DFT results

Formula; Symmetry; Theory; Remark; Nearest Br–Mo separation [Å]; Nearest Br–O separation [Å]; Nearest Mo–O separation [Å]
MoOBr3; P21/c; rev-vdW-DF2; open d shells are described poorly without a U; 2.445; 3.107; 1.741